DFT results

compound; space group; system; method; remark; E_f [eV]
ordered TiSi0.5Ge0.5; Pm, No. 6; neutral Ti monovacancy (V(Ti)) (site 6 of 8), 32-atom cell, from the pure elements; MACE-MPA-0 (machine-learned potential); doubtful; 1.24
Ge2 N8 Si3 Zr1; Pm, No. 6; neutral N monovacancy (V(N)) (site 7 of 8), 42-atom cell, from the pure elements; LDA; doubtful: it includes the strain energy of another functional's geometry; 3.87
hexagonal InGaO3; P63/mmc; neutral Ga interstitial, 30-atom cell, from the pure elements; PBEsol; -; 4.14
potassium niobate; Pm, No. 6; neutral Nb monovacancy (V(Nb)), 30-atom cell, from the pure elements; RPBE; doubtful: it includes the strain energy of another functional's geometry; 12.29
ordered Zr0.5Ti0.5N; R-3m, No. 166; neutral N monovacancy (V(N)), 28-atom cell, from the pure elements; SevenNet-l3i5 (machine-learned potential); -; 3.08
selenium; P3_121, No. 152; neutral native Se interstitial (Se(i)), 27-atom cell, from the pure elements; PET-MAD-S 1.6+D3(BJ) (machine-learned potential); doubtful: it relaxed to a cell whose proportions differ from the given one's by over 8%; 0.76
AgCuGa2O4; P-6m2; neutral Ga interstitial, 32-atom cell, from the pure elements; PBE; doubtful: it includes the strain energy of another functional's geometry; 3.11
HfNi2Si2; I4/mmm; neutral Hf-on-Ni antisite, 25-atom cell, from the pure elements; PBE; doubtful: it includes the strain energy of another functional's geometry; 3.14
intermetallic Pt2Al3; P-3m1, No. 164; neutral native Pt interstitial (Pt(i)), 30-atom cell, Al-rich; PBE; doubtful: it includes the strain energy of another functional's geometry; 2.38
magnesium zirconium oxide Mg2Zr3O8; P6_3mc, No. 186; neutral Mg antisite on the Zr site (Mg(Zr)), 26-atom cell, from the pure elements; rSCAN; doubtful: it includes the strain energy of another functional's geometry; 7.07
HfTiN; Cmmm; neutral N vacancy (next to 2 Hf and 4 Ti), 24-atom cell, from the pure elements; PBEsol; -; 4.40
ordered GaTe0.5Se0.5; P3m1, No. 156; neutral Ga antisite on the Te site (Ga(Te)) (site 1 of 2), 32-atom cell, from the pure elements; revPBE+D3(BJ); doubtful: it includes the strain energy of another functional's geometry; 2.12
ordered Si0.5Ge0.5; Ama2, No. 40; neutral Ge monovacancy (V(Ge)) (next to 1 Ge and 3 Si), 32-atom cell, Ge-rich; LDA; doubtful: a label or description may not fit the structure that was computed; 2.67
MgPbO2; P4mm; neutral Pb vacancy (site 1 of 3), 24-atom cell, from the pure elements; vdW-DF-cx; doubtful: it includes the strain energy of another functional's geometry; 3.43
Bi1 Sb3 Se3 Te3; Cm, No. 8; neutral Te monovacancy (V(Te)) (site 3 of 3), 30-atom cell, from the pure elements; LDA; doubtful: it includes the strain energy of another functional's geometry; 1.65
Hf3SnO8; P-43m; neutral O vacancy (3-fold site), 24-atom cell, from the pure elements; SevenNet-0+D3(BJ) (machine-learned potential); -; 4.63